GLLB-SC predicts that MgCdTeS (space group Cm) has a calculated band gap of 2.48 eV.